With r²SCAN, we obtain for Mo-site Ni at the energy barrier top for 1/2[11-1] shear on (112) in cubic molybdenum (#229) (remark: not checked against measurements) a ΔE_seg (site adjacent to the fault plane, nearest position, negative = segregation favored) of -0.912 eV.
With r²SCAN, we obtain for bromine replacing selenium at the intrinsic stacking fault on the (111) plane in cubic zinc selenide (#216) (charge state +1) (remark: not checked against measurements) a dopant segregation energy at the site closest to the fault plane, taken from the side of the polar fault with the lower dopant energy, negative values meaning segregation is favored of -0.011 eV and a minimum segregation energy over sites near the planar fault, for the side of the polar fault on which the defect has the lower energy, negative if bound to the fault of -0.013 eV.
Calculations on C_i at the I2 fault lying in the (0001) plane in hexagonal rhenium (#194) with PBEsol on r²SCAN geometries (remark: not checked against measurements) yield a segregation energy at the lowest-energy site in the fault (negative = bound) of -0.004 eV.
Calculations on arsenic on an indium site at an I2-type (0001) stacking fault in hexagonal indium nitride (#186) (charge state 0) with HSE06 on r²SCAN geometries (remark: not checked against measurements; the reference site may not be converged; the charge may not stay on the guest) yield a ΔE_seg (site adjacent to the fault plane, nearest position, negative = segregation favored) of -0.008 eV and an E_seg at the most stable site near the fault, negative for binding of -0.117 eV.
Calculations on nitrogen occupying the silicon site at a single Shockley fault with (4,2) stacking on the (0001) plane of hexagonal silicon carbide (#186) (6H polytype, Zhdanov stacking sequence running towards the silicon face, in the +1 charge state) with r²SCAN (remark: not checked against measurements) yield a dopant segregation energy at the site closest to the fault plane, taken from the side of the polar fault with the lower dopant energy, negative values meaning segregation is favored of 0.096 eV and a minimum segregation energy over sites near the planar fault, for the side of the polar fault on which the defect has the lower energy, negative if bound to the fault of 0.046 eV.
With r²SCAN, we obtain for substitutional Hf on the Cu site at the (111) extrinsic stacking fault in cubic copper (#225) (remark: not checked against measurements) a ΔE_seg (site adjacent to the fault plane, nearest position, negative = segregation favored) of -0.060 eV.
With RPBE on r²SCAN geometries, we obtain for Os substituting for Au at the (111) coherent twin boundary in cubic gold (#225) (remark: not checked against measurements; this method finds another magnetic state) a ΔE_seg (site adjacent to the fault plane, nearest position, negative = segregation favored) of 0.065 eV and an E_seg at the most stable site near the fault, negative for binding of 0.056 eV.
Calculations on In on Pt's site at the intrinsic stacking fault on (111) in Pt (Fm-3m) with r²SCAN (remark: not checked against measurements) yield a ΔE_seg (site adjacent to the fault plane, nearest position, negative = segregation favored) of -0.123 eV.
With HSE06 on r²SCAN geometries, we obtain for In substituting for B at the (111) coherent twin boundary in cubic boron nitride (#216) (twinned by rotation, not reflection, net charge 0) (remark: not checked against measurements) a ΔE_seg (site adjacent to the fault plane, nearest position, negative = segregation favored) of -0.227 eV and an E_seg at the most stable site near the fault, negative for binding of -0.316 eV.
With PBEsol on r²SCAN geometries, we obtain for platinum on an aluminum site at an antiphase domain boundary lying on (110) in cubic nickel monoaluminide (#221) (R = 1/2[1-11], after in-plane sliding away from the ideal structure) (remark: not checked against measurements; the reference site may not be converged) a ΔE_seg (site adjacent to the fault plane, nearest position, negative = segregation favored) of -0.282 eV.
Calculations on arsenic replacing gallium at the intrinsic stacking fault on the (111) plane in cubic gallium phosphide (#216) (charge state 0) with r²SCAN (VASP) (remark: not checked against measurements) yield a ΔE_seg (site adjacent to the fault plane, nearest position, negative = segregation favored) of -0.196 eV and a change in the fault energy per 1% of sites (of the Ga sites, estimated for a dilute random solution) of -3.8 mJ/m².
Calculations on He interstitial at the (111) ISF in cubic germanium (#227) (charge state 0) with PBEsol on rescaled r²SCAN geometries (VASP) (remark: not checked against measurements) yield a segregation energy at the lowest-energy site in the fault (negative = bound) of -0.239 eV.
Calculations on Ta-site Ag at the energy barrier top for 1/2[1-11] shear on (110) in cubic tantalum (#229) with RPBE on r²SCAN geometries (remark: not checked against measurements) yield a ΔE_seg (site adjacent to the fault plane, nearest position, negative = segregation favored) of 0.021 eV.
Calculations on H interstitial at the (111) coherent twin boundary in cubic gallium antimonide (#216) (twinned by rotation, not reflection, net charge +1) with PBEsol on r²SCAN geometries (remark: not checked against measurements) yield a minimum segregation energy over sites in the planar fault, for the side of the polar fault on which the defect has the lower energy, negative if bound to the fault of -0.065 eV.
Calculations on interstitial copper atom at an I₁-type stacking fault on (0001) in hexagonal zinc oxide (#186) (charge state +1) with PBEsol on r²SCAN geometries (remark: not checked against measurements) yield a minimum segregation energy over sites in the planar fault, for the side of the polar fault on which the defect has the lower energy, negative if bound to the fault of -0.173 eV.
Calculations on tin replacing nitrogen at the intrinsic stacking fault on the (111) plane in cubic aluminum nitride (#216) (charge state -1) with PBEsol on rescaled r²SCAN geometries (VASP) (remark: not checked against measurements; uncertain by about 0.02 eV from the potential step across the fault) yield a dopant segregation energy at the site closest to the fault plane, taken from the side of the polar fault with the lower dopant energy, negative values meaning segregation is favored of 0.592 eV and a minimum segregation energy over sites near the planar fault, for the side of the polar fault on which the defect has the lower energy, negative if bound to the fault of 0.171 eV.